Task: estimate the r2SCAN-D4//ωB97X-D3(BJ) result for the gas-phase dissociative electron attachment e⁻ + CF3OH → CF2OH⁻ + F (parent molecule: trifluoromethanol) (remark: not checked against measurements).
Answer: 0 K thermochemical threshold energy 4.19 eV

Task: estimate the r2SCAN-D4/SMD//B3LYP-D4 result for the process H2O + Si(OH)(CH2SiH3)3 → SiH3(CH3) + Si(OH)2(CH2SiH3)2 in the aqueous phase (1 molar in pure water, molecules treated as undissociated, explicit solvent omitted) (remark: checked against only a few measurements).
Answer: free energy of reaction ΔG_r (T = 25 °C) -102.1 kJ/mol

Q: What does PBE0-D3(BJ) give for the gas-phase reaction CH3NH2 → CH2NH2 + H (remark: not checked against measurements)?
A: The Δ_rH(298 K) is 370.0 kJ/mol and the reaction entropy change, ΔS_r, at 298 K and 1 bar is 117 J/(mol K).

Q: What does PBEsol ΔSCF on r2SCAN+rVV10 geometries give for a C atom (in CH3; bonded to 3 H, and to Si of the surface) of reacted AlMe3 (split into C2H6AlF (with F from the slab, with no bond to the surface) and CH3 (on Si)) on β-Si3N4(0001) with 6.0 F and 6.0 NH per nm² (coverage 0.67 per nm²) (remark: its lab check passed, but had no case like this; other products may be lower)?
A: The carbon 1s ionisation energy referred to the adsorbate-free surface's vacuum level after calibration against a single measured line is 289.79 eV.